Relaxed structures from a DFT study of these cases:
- MoCl5 adsorbed on hydroxylated wurtzite ZnO(0001), with 5.6 bridging OH per nm²
- the reaction MoCl5 → MoCl3* + Cl* + Cl* (in which further bonds part too) on hydroxylated wurtzite ZnO(0001), with 5.6 bridging OH per nm²
- the reaction O-H* + MoCl5 → O-MoCl4* + HCl on hydroxylated wurtzite ZnO(0001), with 5.6 bridging OH per nm²

They can include metastable forms and reference structures, such as a clean host or a free molecule. Learned potentials proposed many of the starting structures, and made any amorphous part.

A slab (Cl5H12MoO54Zn48, net moment 1 μB), relaxed in r2SCAN+rVV10 with the first 54 atoms held:
120
Lattice="11.174 0 0 -5.587 9.677 0 0 0 30" pbc="T T F"
H 0.863 1.576 6
H 6.45 1.576 6
H 0.863 4.802 6
H 6.45 4.802 6
H 0.863 8.027 6
H 6.45 8.027 6
O 0.86 1.577 6.964
O 6.447 1.577 6.964
O 3.672 3.197 6.997
O 9.259 3.197 6.997
O 0.86 4.803 6.964
O 6.447 4.803 6.964
O -1.915 6.423 6.997
O 3.672 6.423 6.997
O 0.86 8.028 6.964
O 6.447 8.029 6.964
O -1.915 9.648 6.997
O 3.672 9.648 6.997
Zn 4.475 1.585 7.592
Zn 10.062 1.585 7.592
Zn 1.898 3.19 7.626
Zn 7.486 3.19 7.626
Zn -1.112 4.81 7.592
Zn 4.475 4.81 7.592
Zn -3.688 6.416 7.626
Zn 1.898 6.416 7.626
Zn -1.112 8.036 7.592
Zn 4.475 8.036 7.592
Zn -3.688 9.642 7.626
Zn 1.898 9.642 7.626
O 4.606 1.587 9.586
O 10.193 1.587 9.586
O 1.752 3.179 9.559
O 7.339 3.179 9.559
O -0.981 4.812 9.586
O 4.606 4.812 9.586
O 1.752 6.405 9.559
O 7.339 6.405 9.559
O -0.981 8.038 9.586
O 4.606 8.038 9.586
O -3.836 9.63 9.559
O 1.752 9.63 9.559
Zn 3.638 3.2 10.166
Zn 9.225 3.2 10.166
Zn -1.949 6.425 10.166
Zn 3.638 6.425 10.166
Zn -1.949 9.651 10.166
Zn 3.638 9.651 10.166
Zn 0.864 1.565 10.272
Zn 6.451 1.565 10.272
Zn 0.864 4.791 10.272
Zn 6.451 4.79 10.272
Zn 0.864 8.016 10.272
Zn 6.451 8.016 10.272
O 3.618 3.227 12.142
O 9.18 3.172 12.136
O -1.988 6.391 12.126
O 3.638 6.45 12.132
O -1.975 9.631 12.145
O 6.426 1.531 12.208
O 0.88 4.806 12.211
O 6.481 4.784 12.206
O 0.812 8.02 12.201
O 6.487 8.023 12.236
O 3.64 9.657 12.167
O 0.877 1.609 12.256
Zn 4.529 1.589 12.728
Zn -1.032 4.792 12.725
Zn 4.594 4.833 12.748
Zn 10.149 1.613 12.8
Zn 1.795 6.442 12.829
Zn -1.073 7.989 12.799
Zn 4.596 8.038 12.766
Zn 1.779 9.596 12.844
Zn 7.344 3.148 12.869
Zn 1.814 3.233 12.928
Zn 7.389 6.38 12.938
Zn -3.789 9.652 12.89
O -0.973 4.698 14.646
O 4.456 1.624 14.678
O 4.671 4.92 14.672
O -1.181 7.915 14.737
O 4.648 8.078 14.745
O 10.151 1.652 14.794
O 7.267 2.974 14.82
O 1.83 6.522 14.771
O 1.779 9.512 14.81
O 1.801 0.035 14.897
O 1.858 3.329 14.947
O 7.362 6.355 14.898
Zn 3.692 6.475 15.298
Zn 3.646 9.666 15.253
Zn 6.288 1.387 15.371
Zn 0.855 1.676 15.42
Zn 9.145 3.234 15.405
Zn 3.798 3.316 15.386
Zn 0.813 4.962 15.397
Zn 6.489 8.015 15.423
Zn -1.875 9.619 15.369
Zn 6.488 4.659 15.634
Zn -1.911 6.205 15.58
Zn 0.646 7.975 15.559
O 5.368 0.01 16.649
O 8.371 4.588 16.713
O -0.071 6.324 16.689
O 5.06 3.789 16.927
O 4.022 9.669 17.205
O 3.643 5.963 17.266
H 4.236 5.162 17.362
H 5.326 0.034 17.61
H -0.009 6.239 17.645
Cl 0.549 2.076 17.675
H 5.277 3.228 17.678
H 8.453 4.479 17.666
Cl 6.506 8.072 17.727
H 3.821 6.581 17.997
Mo 10.382 0.128 18.741
Cl 8.989 1.688 19.688
Cl 3.71 8.02 19.761
Cl 0.88 0.273 20.345

A slab (Cl5H12MoO54Zn48, net moment 1 μB), relaxed in r2SCAN+rVV10 with the first 54 atoms held:
120
Lattice="11.174 0 0 -5.587 9.677 0 0 0 30" pbc="T T F"
H 0.863 1.576 6
H 6.45 1.576 6
H 0.863 4.802 6
H 6.45 4.802 6
H 0.863 8.027 6
H 6.45 8.027 6
O 0.86 1.577 6.964
O 6.447 1.577 6.964
O 3.672 3.197 6.997
O 9.259 3.197 6.997
O 0.86 4.803 6.964
O 6.447 4.803 6.964
O -1.915 6.423 6.997
O 3.672 6.423 6.997
O 0.86 8.028 6.964
O 6.447 8.029 6.964
O -1.915 9.648 6.997
O 3.672 9.648 6.997
Zn 4.475 1.585 7.592
Zn 10.062 1.585 7.592
Zn 1.898 3.19 7.626
Zn 7.486 3.19 7.626
Zn -1.112 4.81 7.592
Zn 4.475 4.81 7.592
Zn -3.688 6.416 7.626
Zn 1.898 6.416 7.626
Zn -1.112 8.036 7.592
Zn 4.475 8.036 7.592
Zn -3.688 9.642 7.626
Zn 1.898 9.642 7.626
O 4.606 1.587 9.586
O 10.193 1.587 9.586
O 1.752 3.179 9.559
O 7.339 3.179 9.559
O -0.981 4.812 9.586
O 4.606 4.812 9.586
O 1.752 6.405 9.559
O 7.339 6.405 9.559
O -0.981 8.038 9.586
O 4.606 8.038 9.586
O -3.836 9.63 9.559
O 1.752 9.63 9.559
Zn 3.638 3.2 10.166
Zn 9.225 3.2 10.166
Zn -1.949 6.425 10.166
Zn 3.638 6.425 10.166
Zn -1.949 9.651 10.166
Zn 3.638 9.651 10.166
Zn 0.864 1.565 10.272
Zn 6.451 1.565 10.272
Zn 0.864 4.791 10.272
Zn 6.451 4.79 10.272
Zn 0.864 8.016 10.272
Zn 6.451 8.016 10.272
O 9.184 3.194 12.131
O 3.616 6.389 12.133
O -1.963 6.456 12.131
O 3.605 9.621 12.112
O -1.979 9.653 12.148
O 0.842 1.566 12.214
O 3.584 3.171 12.151
O 0.874 4.795 12.211
O 6.474 4.84 12.24
O 0.893 7.981 12.216
O 6.457 8.043 12.215
O 6.464 1.595 12.253
Zn 10.118 1.56 12.731
Zn -1.029 4.82 12.694
Zn 4.557 4.781 12.724
Zn 4.554 8.017 12.728
Zn 4.551 1.577 12.763
Zn -0.998 8.055 12.756
Zn 1.737 3.173 12.913
Zn 7.387 3.231 12.908
Zn 1.81 6.375 12.939
Zn 7.407 6.472 12.908
Zn 1.798 9.601 12.867
Zn -3.813 9.651 12.921
O -1.088 4.831 14.614
O 9.992 1.527 14.653
O 4.584 4.68 14.677
O 4.519 7.97 14.651
O -0.933 8.129 14.697
O 4.584 1.591 14.751
O 1.775 9.576 14.826
O 1.768 -0.001 14.886
O 1.676 3.139 14.886
O 1.872 6.275 14.917
O -3.703 6.555 14.901
O 7.372 3.306 14.955
Zn 6.469 1.571 15.242
Zn 3.566 3.155 15.274
Zn 9.317 3.207 15.337
Zn 6.39 4.978 15.397
Zn 3.76 6.335 15.388
Zn -1.807 6.493 15.364
Zn 3.658 9.551 15.444
Zn -1.938 9.651 15.369
Zn 0.597 1.533 15.571
Zn 0.652 4.764 15.592
Zn 0.849 7.878 15.565
Zn 6.278 8.081 15.584
O -0.295 3.163 16.719
O 5.402 6.299 16.667
O -0.266 6.363 16.671
O 5.335 9.609 16.694
O 6.452 1.455 17.242
O 3.34 3.309 17.356
H 2.451 3.026 17.605
H 5.311 6.213 17.621
H -0.311 6.532 17.618
Cl 2.135 8.443 17.594
H 5.196 9.591 17.647
H -0.519 3.161 17.655
Cl -1.6 9.5 17.664
H 3.935 2.901 18.019
Mo 6.309 0.615 18.734
Cl 8.24 1.263 19.779
Cl 5.051 2.235 19.846
Cl 0.156 8.548 20.168

A slab (Cl5H12MoO54Zn48, net moment 1 μB), relaxed in r2SCAN+rVV10 with the first 54 atoms held:
120
Lattice="11.174 0 0 -5.587 9.677 0 0 0 30" pbc="T T F"
H 0.863 1.576 6
H 6.45 1.576 6
H 0.863 4.802 6
H 6.45 4.802 6
H 0.863 8.027 6
H 6.45 8.027 6
O 0.86 1.577 6.964
O 6.447 1.577 6.964
O 3.672 3.197 6.997
O 9.259 3.197 6.997
O 0.86 4.803 6.964
O 6.447 4.803 6.964
O -1.915 6.423 6.997
O 3.672 6.423 6.997
O 0.86 8.028 6.964
O 6.447 8.029 6.964
O -1.915 9.648 6.997
O 3.672 9.648 6.997
Zn 4.475 1.585 7.592
Zn 10.062 1.585 7.592
Zn 1.898 3.19 7.626
Zn 7.486 3.19 7.626
Zn -1.112 4.81 7.592
Zn 4.475 4.81 7.592
Zn -3.688 6.416 7.626
Zn 1.898 6.416 7.626
Zn -1.112 8.036 7.592
Zn 4.475 8.036 7.592
Zn -3.688 9.642 7.626
Zn 1.898 9.642 7.626
O 4.606 1.587 9.586
O 10.193 1.587 9.586
O 1.752 3.179 9.559
O 7.339 3.179 9.559
O -0.981 4.812 9.586
O 4.606 4.812 9.586
O 1.752 6.405 9.559
O 7.339 6.405 9.559
O -0.981 8.038 9.586
O 4.606 8.038 9.586
O -3.836 9.63 9.559
O 1.752 9.63 9.559
Zn 3.638 3.2 10.166
Zn 9.225 3.2 10.166
Zn -1.949 6.425 10.166
Zn 3.638 6.425 10.166
Zn -1.949 9.651 10.166
Zn 3.638 9.651 10.166
Zn 0.864 1.565 10.272
Zn 6.451 1.565 10.272
Zn 0.864 4.791 10.272
Zn 6.451 4.79 10.272
Zn 0.864 8.016 10.272
Zn 6.451 8.016 10.272
O 3.61 3.17 12.114
O 9.21 3.208 12.122
O -2.019 6.449 12.13
O 3.611 6.406 12.141
O -1.977 9.632 12.135
O 3.608 9.662 12.148
O 0.872 1.548 12.204
O 6.475 1.601 12.235
O 0.883 4.79 12.222
O 6.445 4.806 12.216
O 6.436 8.001 12.205
O 0.893 8.034 12.286
Zn 4.556 1.575 12.733
Zn 10.16 1.603 12.746
Zn -1.041 4.842 12.687
Zn -1.048 8.024 12.744
Zn 4.552 4.773 12.755
Zn 4.556 8.032 12.755
Zn 7.398 0.016 12.913
Zn 1.804 3.146 12.882
Zn 7.402 3.236 12.908
Zn 1.815 6.373 12.9
Zn -3.82 9.6 12.885
Zn 7.335 6.411 12.961
O -1.027 4.956 14.604
O 4.574 1.507 14.665
O 10.169 1.666 14.682
O 4.458 4.701 14.676
O -0.998 8.027 14.725
O 4.464 8.042 14.677
O 1.788 3.103 14.833
O -3.82 9.534 14.832
O 7.483 3.288 14.874
O 7.306 6.392 14.92
O 7.372 0.054 15.008
O 1.781 6.355 14.973
Zn 0.854 8.035 15.155
Zn -1.806 3.307 15.35
Zn -1.968 9.624 15.311
Zn 9.333 0.035 15.383
Zn 6.367 1.755 15.437
Zn 0.758 4.662 15.354
Zn 3.727 6.372 15.365
Zn -2.005 6.468 15.4
Zn 0.809 1.448 15.537
Zn 3.693 3.076 15.508
Zn 6.239 4.808 15.622
Zn 6.252 8.008 15.733
O 10.855 0.069 16.697
O 5.5 3.126 16.676
O 5.221 6.357 16.716
O -0.456 3.784 16.833
O -0.923 6.263 17.127
O -1.128 9.673 17.168
H -0.779 5.279 17.285
Cl 2.408 2.054 17.499
H -0.114 3.197 17.517
H 5.422 2.979 17.63
H 10.899 0.042 17.659
H 5.156 6.359 17.675
Cl -3.427 7.988 17.781
H -1.217 6.694 17.945
Mo 3.705 0.124 18.722
Cl 5.054 1.752 19.666
Cl -0.801 8.12 19.867
Cl 1.938 0.412 20.211

A slab (Cl5H12MoO54Zn48, net moment 1 μB), relaxed in r2SCAN+rVV10 with the first 54 atoms held:
120
Lattice="11.174 0 0 -5.587 9.677 0 0 0 30" pbc="T T F"
H 0.863 1.576 6
H 6.45 1.576 6
H 0.863 4.802 6
H 6.45 4.802 6
H 0.863 8.027 6
H 6.45 8.027 6
O 0.86 1.577 6.964
O 6.447 1.577 6.964
O 3.672 3.197 6.997
O 9.259 3.197 6.997
O 0.86 4.803 6.964
O 6.447 4.803 6.964
O -1.915 6.423 6.997
O 3.672 6.423 6.997
O 0.86 8.028 6.964
O 6.447 8.029 6.964
O -1.915 9.648 6.997
O 3.672 9.648 6.997
Zn 4.475 1.585 7.592
Zn 10.062 1.585 7.592
Zn 1.898 3.19 7.626
Zn 7.486 3.19 7.626
Zn -1.112 4.81 7.592
Zn 4.475 4.81 7.592
Zn -3.688 6.416 7.626
Zn 1.898 6.416 7.626
Zn -1.112 8.036 7.592
Zn 4.475 8.036 7.592
Zn -3.688 9.642 7.626
Zn 1.898 9.642 7.626
O 4.606 1.587 9.586
O 10.193 1.587 9.586
O 1.752 3.179 9.559
O 7.339 3.179 9.559
O -0.981 4.812 9.586
O 4.606 4.812 9.586
O 1.752 6.405 9.559
O 7.339 6.405 9.559
O -0.981 8.038 9.586
O 4.606 8.038 9.586
O -3.836 9.63 9.559
O 1.752 9.63 9.559
Zn 3.638 3.2 10.166
Zn 9.225 3.2 10.166
Zn -1.949 6.425 10.166
Zn 3.638 6.425 10.166
Zn -1.949 9.651 10.166
Zn 3.638 9.651 10.166
Zn 0.864 1.565 10.272
Zn 6.451 1.565 10.272
Zn 0.864 4.791 10.272
Zn 6.451 4.79 10.272
Zn 0.864 8.016 10.272
Zn 6.451 8.016 10.272
O 9.21 0.001 12.127
O 3.599 3.171 12.112
O 3.596 6.416 12.125
O -1.974 9.614 12.133
O 0.9 1.534 12.216
O 6.453 1.593 12.216
O 9.197 3.203 12.159
O 0.877 4.822 12.245
O 6.429 4.793 12.216
O -2 6.393 12.157
O 6.463 8.016 12.21
O 0.882 8.071 12.237
Zn 4.547 1.566 12.727
Zn 10.183 1.593 12.745
Zn 4.527 4.784 12.733
Zn -1.032 8.009 12.727
Zn 4.558 8.04 12.69
Zn -1.023 4.804 12.77
Zn 7.406 0.021 12.906
Zn 1.794 3.16 12.88
Zn 7.353 3.201 12.92
Zn 7.326 6.399 12.92
Zn 1.798 6.457 12.897
Zn -3.781 9.599 12.941
O 4.498 8.043 14.603
O 4.507 1.524 14.651
O -0.925 1.648 14.69
O 4.405 4.749 14.653
O -1.01 7.913 14.683
O 1.76 3.154 14.838
O -0.977 4.811 14.77
O 7.47 0.11 14.897
O 7.356 3.225 14.895
O 7.276 6.354 14.898
O 1.778 6.544 14.923
O -3.726 9.489 14.914
Zn 9.245 3.183 15.283
Zn 0.897 4.81 15.316
Zn -2.02 6.383 15.274
Zn 3.711 6.429 15.339
Zn 9.363 0.017 15.369
Zn 0.802 8.211 15.387
Zn -1.841 9.57 15.391
Zn 3.646 3.104 15.451
Zn 0.844 1.412 15.581
Zn 6.265 1.626 15.586
Zn 6.175 4.766 15.586
Zn 6.23 7.973 15.606
O 5.328 3.154 16.699
O 5.261 6.382 16.7
O -0.186 9.535 16.663
O 5.296 9.545 16.678
O -1.844 6.36 17.378
Cl 2.069 1.971 17.549
H 10.85 0.029 17.628
Cl -1.529 2.94 17.631
H -0.928 6.122 17.62
H 5.097 6.41 17.647
H -0.271 9.469 17.619
H 5.185 3.126 17.65
Cl 1.134 5.246 17.679
H -2.375 5.673 17.804
Mo 0.408 3.392 19.228
Cl -0.032 1.32 20.13
O -0.578 4.428 20.06
Cl 2.365 3.65 20.403

A slab (Cl5H12MoO54Zn48, net moment 1 μB), relaxed in r2SCAN+rVV10 with the first 54 atoms held:
120
Lattice="11.174 0 0 -5.587 9.677 0 0 0 30" pbc="T T F"
H 0.863 1.576 6
H 6.45 1.576 6
H 0.863 4.802 6
H 6.45 4.802 6
H 0.863 8.027 6
H 6.45 8.027 6
O 0.86 1.577 6.964
O 6.447 1.577 6.964
O 3.672 3.197 6.997
O 9.259 3.197 6.997
O 0.86 4.803 6.964
O 6.447 4.803 6.964
O -1.915 6.423 6.997
O 3.672 6.423 6.997
O 0.86 8.028 6.964
O 6.447 8.029 6.964
O -1.915 9.648 6.997
O 3.672 9.648 6.997
Zn 4.475 1.585 7.592
Zn 10.062 1.585 7.592
Zn 1.898 3.19 7.626
Zn 7.486 3.19 7.626
Zn -1.112 4.81 7.592
Zn 4.475 4.81 7.592
Zn -3.688 6.416 7.626
Zn 1.898 6.416 7.626
Zn -1.112 8.036 7.592
Zn 4.475 8.036 7.592
Zn -3.688 9.642 7.626
Zn 1.898 9.642 7.626
O 4.606 1.587 9.586
O 10.193 1.587 9.586
O 1.752 3.179 9.559
O 7.339 3.179 9.559
O -0.981 4.812 9.586
O 4.606 4.812 9.586
O 1.752 6.405 9.559
O 7.339 6.405 9.559
O -0.981 8.038 9.586
O 4.606 8.038 9.586
O -3.836 9.63 9.559
O 1.752 9.63 9.559
Zn 3.638 3.2 10.166
Zn 9.225 3.2 10.166
Zn -1.949 6.425 10.166
Zn 3.638 6.425 10.166
Zn -1.949 9.651 10.166
Zn 3.638 9.651 10.166
Zn 0.864 1.565 10.272
Zn 6.451 1.565 10.272
Zn 0.864 4.791 10.272
Zn 6.451 4.79 10.272
Zn 0.864 8.016 10.272
Zn 6.451 8.016 10.272
O 3.612 3.182 12.117
O -1.991 6.409 12.142
O 3.587 6.418 12.129
O -1.975 9.622 12.133
O 3.627 9.663 12.139
O 0.905 1.537 12.219
O 6.449 1.575 12.213
O 9.197 3.202 12.173
O 0.898 4.811 12.24
O 6.412 4.802 12.204
O 6.437 8.024 12.211
O 0.889 8.063 12.238
Zn 4.542 1.574 12.741
Zn 10.192 1.573 12.726
Zn -0.998 4.829 12.719
Zn -1.021 8.023 12.726
Zn 4.517 4.803 12.773
Zn 4.542 8.017 12.751
Zn 7.406 0.009 12.918
Zn 1.814 3.155 12.896
Zn 7.312 3.204 12.873
Zn 7.328 6.405 12.886
Zn 1.8 6.45 12.932
Zn -3.781 9.591 12.933
O 4.521 1.539 14.663
O -0.926 1.662 14.695
O -0.959 4.824 14.719
O 4.431 4.778 14.689
O -1.006 7.938 14.679
O 4.463 8.011 14.673
O 7.312 6.361 14.834
O 7.474 0.107 14.912
O 1.799 3.113 14.854
O 7.345 3.23 14.857
O 1.735 6.516 14.943
O -3.727 9.479 14.907
Zn 9.222 3.216 14.991
Zn -2.001 6.396 15.234
Zn 9.368 0.019 15.382
Zn 0.922 4.775 15.352
Zn 0.806 8.193 15.419
Zn -1.835 9.589 15.388
Zn 3.697 3.136 15.5
Zn 3.694 6.393 15.506
Zn 0.878 1.425 15.57
Zn 6.279 1.624 15.59
Zn 6.222 4.806 15.607
Zn 6.253 7.977 15.591
O 5.431 3.159 16.707
O 5.467 6.444 16.713
O -0.186 9.511 16.678
O 5.322 9.674 16.681
O 0.28 3.982 17.186
O -1.83 5.884 17.262
H -1.119 5.235 17.421
Cl 2.381 1.796 17.526
H 10.867 0.152 17.632
H -0.24 9.486 17.638
H 5.257 3.164 17.654
Cl 2.753 5.346 17.692
H 5.286 6.422 17.658
H -1.87 6.417 18.063
Mo 1.074 3.674 18.711
Cl -0.316 2.046 19.564
Cl 0.019 5.36 19.898
Cl 2.788 3.448 20.265

A slab (Cl5H12MoO54Zn48, net moment 1 μB), relaxed in r2SCAN+rVV10 with the first 54 atoms held:
120
Lattice="11.174 0 0 -5.587 9.677 0 0 0 30" pbc="T T F"
H 0.863 1.576 6
H 6.45 1.576 6
H 0.863 4.802 6
H 6.45 4.802 6
H 0.863 8.027 6
H 6.45 8.027 6
O 0.86 1.577 6.964
O 6.447 1.577 6.964
O 3.672 3.197 6.997
O 9.259 3.197 6.997
O 0.86 4.803 6.964
O 6.447 4.803 6.964
O -1.915 6.423 6.997
O 3.672 6.423 6.997
O 0.86 8.028 6.964
O 6.447 8.029 6.964
O -1.915 9.648 6.997
O 3.672 9.648 6.997
Zn 4.475 1.585 7.592
Zn 10.062 1.585 7.592
Zn 1.898 3.19 7.626
Zn 7.486 3.19 7.626
Zn -1.112 4.81 7.592
Zn 4.475 4.81 7.592
Zn -3.688 6.416 7.626
Zn 1.898 6.416 7.626
Zn -1.112 8.036 7.592
Zn 4.475 8.036 7.592
Zn -3.688 9.642 7.626
Zn 1.898 9.642 7.626
O 4.606 1.587 9.586
O 10.193 1.587 9.586
O 1.752 3.179 9.559
O 7.339 3.179 9.559
O -0.981 4.812 9.586
O 4.606 4.812 9.586
O 1.752 6.405 9.559
O 7.339 6.405 9.559
O -0.981 8.038 9.586
O 4.606 8.038 9.586
O -3.836 9.63 9.559
O 1.752 9.63 9.559
Zn 3.638 3.2 10.166
Zn 9.225 3.2 10.166
Zn -1.949 6.425 10.166
Zn 3.638 6.425 10.166
Zn -1.949 9.651 10.166
Zn 3.638 9.651 10.166
Zn 0.864 1.565 10.272
Zn 6.451 1.565 10.272
Zn 0.864 4.791 10.272
Zn 6.451 4.79 10.272
Zn 0.864 8.016 10.272
Zn 6.451 8.016 10.272
O 3.594 3.158 12.131
O 9.214 3.233 12.135
O 3.609 6.394 12.117
O -2 9.618 12.136
O 3.583 9.645 12.121
O 0.87 1.574 12.207
O 6.475 1.619 12.235
O 0.893 4.783 12.249
O 6.454 4.808 12.213
O -1.976 6.403 12.154
O 6.45 8.017 12.202
O 0.868 8.053 12.255
Zn 4.556 1.551 12.71
Zn 10.14 1.588 12.688
Zn 4.553 4.773 12.716
Zn 4.551 8.026 12.687
Zn -1.007 4.816 12.802
Zn -1.053 8.021 12.758
Zn 7.379 0.012 12.915
Zn 1.797 3.143 12.949
Zn 7.41 3.242 12.923
Zn 1.806 6.418 12.868
Zn 7.357 6.419 12.921
Zn -3.838 9.631 12.908
O 4.569 1.449 14.646
O 10.084 1.572 14.598
O 4.494 4.709 14.64
O 4.462 8.004 14.6
O -1.046 8.006 14.73
O -0.93 4.853 14.775
O 7.476 3.318 14.91
O 7.329 6.432 14.877
O 1.833 6.462 14.881
O -3.898 9.61 14.86
O 7.36 0.086 14.957
O 1.813 3.076 14.951
Zn 3.745 6.365 15.34
Zn 0.817 8.08 15.309
Zn -2.018 9.596 15.328
Zn 3.711 9.634 15.335
Zn 6.36 1.752 15.413
Zn 3.73 3.073 15.396
Zn -1.806 3.202 15.42
Zn 0.929 4.796 15.4
Zn -1.971 6.404 15.405
Zn 0.633 1.499 15.607
Zn 6.266 4.831 15.593
Zn 6.227 8.004 15.575
O 5.382 3.074 16.658
O 5.293 6.354 16.68
O 5.248 9.527 16.695
O -0.501 2.804 16.923
O 0.395 8.204 17.243
O 1.191 4.644 17.396
H 0.489 3.924 17.489
Cl 3.529 0.273 17.615
H -0.857 2.275 17.644
H 5.293 2.868 17.596
H 5.203 6.323 17.637
Cl -1.881 6.335 17.706
H 5.185 9.444 17.651
H 0.97 5.353 18.025
Mo -0.449 8.298 18.748
Cl 6.243 0.415 19.659
Cl 0.858 6.733 19.858
Cl -2.154 8.197 20.324

A slab (H12O54Zn48), relaxed in r2SCAN+rVV10 with the first 54 atoms held:
114
Lattice="11.174 0 0 -5.587 9.677 0 0 0 30" pbc="T T F"
H 0.863 1.576 6
H 6.45 1.576 6
H 0.863 4.802 6
H 6.45 4.802 6
H 0.863 8.027 6
H 6.45 8.027 6
O 0.86 1.577 6.964
O 6.447 1.577 6.964
O 3.672 3.197 6.997
O 9.259 3.197 6.997
O 0.86 4.803 6.964
O 6.447 4.803 6.964
O -1.915 6.423 6.997
O 3.672 6.423 6.997
O 0.86 8.028 6.964
O 6.447 8.029 6.964
O -1.915 9.648 6.997
O 3.672 9.648 6.997
Zn 4.475 1.585 7.592
Zn 10.062 1.585 7.592
Zn 1.898 3.19 7.626
Zn 7.486 3.19 7.626
Zn -1.112 4.81 7.592
Zn 4.475 4.81 7.592
Zn -3.688 6.416 7.626
Zn 1.898 6.416 7.626
Zn -1.112 8.036 7.592
Zn 4.475 8.036 7.592
Zn -3.688 9.642 7.626
Zn 1.898 9.642 7.626
O 4.606 1.587 9.586
O 10.193 1.587 9.586
O 1.752 3.179 9.559
O 7.339 3.179 9.559
O -0.981 4.812 9.586
O 4.606 4.812 9.586
O 1.752 6.405 9.559
O 7.339 6.405 9.559
O -0.981 8.038 9.586
O 4.606 8.038 9.586
O -3.836 9.63 9.559
O 1.752 9.63 9.559
Zn 3.638 3.2 10.166
Zn 9.225 3.2 10.166
Zn -1.949 6.425 10.166
Zn 3.638 6.425 10.166
Zn -1.949 9.651 10.166
Zn 3.638 9.651 10.166
Zn 0.864 1.565 10.272
Zn 6.451 1.565 10.272
Zn 0.864 4.791 10.272
Zn 6.451 4.79 10.272
Zn 0.864 8.016 10.272
Zn 6.451 8.016 10.272
O 3.611 3.218 12.13
O 9.199 3.176 12.129
O -1.994 6.407 12.131
O 3.59 6.434 12.12
O -2.026 9.648 12.144
O 3.563 9.658 12.104
O 0.894 1.575 12.248
O 6.447 1.568 12.219
O 0.891 4.824 12.225
O 6.478 4.776 12.233
O 0.864 8.012 12.224
O 6.485 8.018 12.24
Zn 10.142 1.548 12.713
Zn 4.542 1.582 12.699
Zn -1.018 4.797 12.691
Zn 4.562 4.842 12.706
Zn -1.041 8.035 12.696
Zn 4.546 8.058 12.671
Zn 7.391 3.15 12.919
Zn 1.8 3.217 12.906
Zn 7.377 6.389 12.929
Zn 1.768 9.628 12.931
Zn 1.801 6.431 12.972
Zn -3.823 9.632 12.984
O 10.144 1.493 14.64
O 4.474 1.611 14.631
O -1.033 4.765 14.623
O 4.572 4.922 14.641
O -1.123 8.035 14.626
O 4.54 8.153 14.566
O 7.438 3.096 14.917
O 1.846 3.274 14.907
O 1.699 9.63 14.891
O 7.39 6.322 14.957
O 1.835 6.454 14.964
O -3.869 9.637 15.074
Zn 9.351 3.129 15.317
Zn 3.753 3.286 15.302
Zn -1.862 6.381 15.32
Zn 0.743 1.689 15.425
Zn 6.348 4.692 15.448
Zn 3.756 6.548 15.403
Zn 3.591 9.635 15.446
Zn -1.908 9.66 15.356
Zn 6.241 1.542 15.55
Zn 6.269 7.924 15.473
Zn 0.718 4.851 15.56
Zn 0.653 8.035 15.558
O -0.212 3.102 16.668
O 5.354 3.284 16.657
O -0.286 6.404 16.679
O -0.337 9.667 16.705
O 5.174 6.862 16.819
H 4.801 7.597 17.346
O 4.133 9.409 17.261
H -0.333 2.908 17.602
H 5.25 3.446 17.598
H -0.387 6.397 17.634
H 5.139 0.019 17.659
H 9.16 0.142 17.924
